Simulation summary

Ti2CN (space group I41/amd), F trapped at a vacancy of N, F next to 6 Ti
functional: r2SCAN
lowest of the three local vibrational mode energies of F (host atoms fixed): 33 meV
second-lowest of the three local vibrational mode energies of F (host atoms fixed): 33 meV
vibrational quantum hν of F in a rigid host (stiffest of three modes): 35 meV